At the r²SCAN level, Zr₃RhIr₂Ga₃ (space group #189) shows a bulk modulus of 172 GPa.